{"compound": "GeO4Pd", "space_group": "C2/m", "system": "O self-interstitial (O_i)", "method": "r2SCAN+rVV10 with HSE06 band edges", "zero-phonon transition energy for electron capture by the q = +1 defect [eV]": 1.97, "structural relaxation energy after a defect of charge +1 captures an electron [eV]": 0.77, "avg. phonon energy (e⁻ capture at q = +1) [meV]": 56, "S (Huang–Rhys, lower bound) for e⁻ capture at q = +1": 13.8, "classical electron capture barrier for charge state +1 [eV]": 0.47, "emission peak energy for radiative electron capture in charge state +1 [eV]": 1.20}
{"compound": "BCoMo", "space_group": "Pnma", "system": "dilute Si dopant", "method": "DFT-r2SCAN", "remark": "it replaces B", "enthalpy of solution at saturation [eV]": 0.68, "misfit volume ΔV [Å³ per solute atom]": 7.2}
{"compound": "(10-11)-oriented BaGa4O7 surface", "space_group": "P6_3/m", "system": "outermost layer a half layer of O, subsurface Ba (out of BaO2), 2 O (out of BaO2), Ga, Ga, O, a half layer of O and Ga, from the bulk band edges", "method": "DFT-HSE06", "electron affinity [eV]": 2.73}
{"compound": "Ca3O7Ti2", "space_group": "Cmc2_1", "system": "Ca on the Ti site (Ca_Ti)", "method": "r2SCAN with HSE06 band edges", "unpaired-spin count for q = -1": 1, "unpaired-spin count for q = -2": 0.00}
{"compound": "wurtzite AlN", "space_group": "P63mc", "system": "Ti on Al's site next to Y on Al's site", "method": "DFT-r2SCAN", "(+1/0) defect level above the top of the valence band [eV]": 3.19, "(0/−1) defect level above the top of the valence band [eV]": 4.30}
{"compound": "CN2Ta6", "space_group": "P-31m", "method": "DFT-r2SCAN", "d_NN(Ta–C) [Å]": 2.16, "d_NN(Ta–N) [Å]": 2.16}
{"compound": "B4C", "space_group": "Cm", "system": "B monovacancy (V_B), Wyckoff 2a (0.69, 0, 0.81), at the chemical potential limit that most favors the defect", "method": "r2SCAN with HSE06 band edges", "remark": "further charges may be stable", "energy of formation for net charge +1 with the electron chemical potential at the VBM [eV]": 0.98, "energy of formation for net charge 0 with the electron chemical potential at the VBM [eV]": 1.53, "energy of formation for net charge -1 with the electron chemical potential at the VBM [eV]": 2.87}
{"compound": "Al17N3O21", "space_group": "P1", "system": "N on the O site (N_O), 1a site at (0.15, 0.9, 0.17)", "method": "r2SCAN with HSE06 band edges", "remark": "further charges may be stable", "(0/−1) defect level above the top of the valence band [eV]": 1.66, "(0/−1) defect level below the bottom of the conduction band [eV]": 4.21}
{"compound": "chalcopyrite CuGaS2", "system": "F substitutional on S (F_S), defect formation energy minimized over growth conditions", "method": "r2SCAN with HSE06 band edges", "formation energy for E_F in the middle of the band gap [eV]": 1.59}
{"compound": "Al3NO3", "space_group": "R-3m", "system": "N monovacancy (V_N)", "method": "r2SCAN with HSE06 band edges", "remark": "further charges may be stable", "(+3/+2) defect level above the top of the valence band [eV]": 1.14, "(+3/+2) defect level below the bottom of the conduction band [eV]": 4.71, "(+2/+1) defect level above the top of the valence band [eV]": 1.72, "(+2/+1) defect level below the bottom of the conduction band [eV]": 4.13, "(+1/0) defect level above the top of the valence band [eV]": 5.21, "(+1/0) defect level below the bottom of the conduction band [eV]": 0.64}
{"compound": "(001)-oriented Ba2NbO4 surface", "space_group": "I4/mmm", "system": "outermost layer O, subsurface Ba", "method": "DFT-r2SCAN", "surface energy γ [J/m^2]": 0.49}
{"compound": "Zn3Sb4O6F6", "space_group": "I-43m", "system": "(100) surface, ending in half a plane of O2F2 over 2 Sb, from the bulk band edges", "method": "DFT-r2SCAN", "ionization potential (IP) [eV]": 7.24}
{"compound": "Zr3C2O", "space_group": "C2/m", "system": "(001) surface, ending in CO2 over 3 Zr", "method": "DFT-r2SCAN", "vacuum work function [eV]": 6.24}
{"compound": "BaTi4O9", "space_group": "Pmmn", "system": "Ba migration by the interstitial mechanism, charge: 2, path: the easiest", "method": "r2SCAN on a learned potential's paths", "migration barrier E_m [eV]": 3.22}
{"compound": "arsenopyrite-type RuSSb", "system": "F substitutional on S (F_S)", "method": "r2SCAN with HSE06 band edges", "unpaired-spin count for q = +1": 0.00, "unpaired-spin count for q = 0": 1, "unpaired-spin count for q = -1": 0.00}
{"compound": "(001)-oriented BaGaRuZn2 surface", "space_group": "P4/mmm", "system": "outermost layer BaGa, subsurface RuZn2 and, on the other side, outermost layer RuZn2, subsurface BaGa", "method": "DFT-r2SCAN", "average surface energy [J/m^2]": 1.11, "tensile surface stress averaged over both faces and all in-plane directions [N/m]": 0.7}